[r2SCAN] C for Si in the film (site 11, with 9 Ti as neighbours) at a contact of amorphous Ti0.62Si0.38 on Si, sample 4: volume added by the dopant = -0.213 Å³, energy left once the dopant is taken out = -0.0014 eV, volume change left once the dopant is taken out, in size = 0.29 Å³
[r2SCAN] P for Si in the film (site 2, with 1 Ti, 2 Ge and 2 Si as neighbours) at a contact of amorphous Ti0.50(Si,Ge)0.50 on Si0.5Ge0.5, sample 15: volume added by the dopant = -1.94 Å³, energy left once the dopant is taken out = 0.0011 eV, volume change left once the dopant is taken out, in size = 0.44 Å³
[r2SCAN] Sb for Si in the film (site 8, with 7 Ti and 1 Si as neighbours) at a contact of amorphous Ti0.50Si0.50 on Si, sample 1: volume added by the dopant = 9.92 Å³, energy left once the dopant is taken out = 0.00050 eV, volume change left once the dopant is taken out, in size = 0.054 Å³
[r2SCAN] B for Si in plane 5 (site 2, with 4 Si as neighbours) at a contact of amorphous Ti0.50Si0.50 on Si, sample 5: volume added by the dopant = -10.8 Å³, energy left once the dopant is taken out = 0.00020 eV, volume change left once the dopant is taken out, in size = 0.0056 Å³
[r2SCAN] Ga for Si in the film (site 1, with 4 Ti and 3 Si as neighbours) at a contact of amorphous Ti0.50Si0.50 on Si, sample 3: volume added by the dopant = 1.99 Å³, energy left once the dopant is taken out = 0.021 eV, volume change left once the dopant is taken out, in size = 0.97 Å³
[r2SCAN] sample 3 of Si0.5Ge0.5 contacted by amorphous Ti0.50(Si,Ge)0.50 with the Si atom at site 2 of plane 2 (adjacent to 2 Ge and 2 Si) replaced by Ga: volume added by the dopant = -4.84 Å³, energy left once the dopant is taken out = 0.0025 eV, volume change left once the dopant is taken out, in size = 0.79 Å³
[r2SCAN] substitutional Al on Si site 3 (2 Ge and 2 Si neighbours) in plane 2 of the a-Ti0.50(Si,Ge)0.50/Si0.5Ge0.5 contact (wide sample 6): volume added by the dopant = 1.30 Å³, energy left once the dopant is taken out = 0.00095 eV, volume change left once the dopant is taken out, in size = 0.23 Å³
[r2SCAN] P-on-Si substitution with 2 Ti and 4 Si neighbours in the film of the a-Ti0.50Si0.50-on-Si contact (site 2, sample 8): volume added by the dopant = -2.68 Å³, energy left once the dopant is taken out = 0.0014 eV, volume change left once the dopant is taken out, in size = 0.061 Å³
[r2SCAN] substitutional S on Si site 2 (3 Ge and 1 Si neighbours) in plane 3 of the a-Ti0.50(Si,Ge)0.50/Si0.5Ge0.5 contact (wide sample 3): volume added by the dopant = 1.56 Å³, energy left once the dopant is taken out = 0.0016 eV, volume change left once the dopant is taken out, in size = 0.055 Å³
[r2SCAN] As in a void of the film (site 3, with 4 Ti and 4 Si as neighbours) at a contact of amorphous Ti0.50Si0.50 on Si, sample 17: volume added by the dopant = 15.5 Å³, energy left once the dopant is taken out = -3e-05 eV, volume change left once the dopant is taken out, in size = 0.046 Å³
[r2SCAN] Al for Si in plane 3 (site 3, with 4 Si as neighbours) at a contact of amorphous Ti0.50Si0.50 on Si, wide sample 3: volume added by the dopant = 3.63 Å³, energy left once the dopant is taken out = -0.00059 eV, volume change left once the dopant is taken out, in size = 0.18 Å³